Simulation summary

| Compound | Space group | Case | Method | Remark | Enthalpy of formation [eV/atom] |
|---|---|---|---|---|---|
| Hf$_4$TaC$_5$ | R$\bar{3}$m | - | PBE | - | -0.96 |
| Pb$_2$HgSe$_3$ | P$\bar{3}$m1 | - | PBE | - | -0.16 |
| ordered WS$_{0.75}$Se$_{1.25}$ | Cm | Cm ordered phase, 50% dissimilar pairs | PBE | doubtful: it includes the strain energy of another functional's geometry | -0.65 |
| PbPd3S4 | Pmmm | - | PET-OMat-S (machine-learned potential) | - | -0.29 |
| LaIrGe | I4$_1$md | - | PET-OMat-S (machine-learned potential) | - | -0.83 |
| Zr2SiGe | Pmmm | - | PET-MAD-S 1.6 (machine-learned potential) | - | -0.58 |
| CSi$_{11}$ | P3m1 | - | LDA | - | 0.17 |
| CdCoS2 | R3m | - | LDA | doubtful | -0.39 |
| Ti4VC5 | R-3m | - | PBEsol | - | -0.85 |
| SnGeSi$_4$ | P3m1 | - | revPBE | doubtful: it includes the strain energy of another functional's geometry | 0.12 |
| BiO$_2$ (bismuth tetroxide) | P4$_2$/mnm | starting space group Imma | r²SCAN+rVV10 | - | -1.13 |
| FePt$_2$Ni$_9$ | P4/mmm | - | PET-OMat-S (machine-learned potential) | - | -0.07 |
| HfGeSiO$_6$ | P2 | - | PBEsol | doubtful: it includes the strain energy of another functional's geometry | -2.47 |
| ZnCdC$_2$O$_6$ | R$\bar{3}$ | - | LDA | - | -1.61 |
| SrAuMnAs$_2$ | I$\bar{4}$m2 | - | PBEsol | - | -0.48 |
| K2MoCl3Br3 | R3m | - | AM05 | doubtful: it includes the strain energy of another functional's geometry | -1.39 |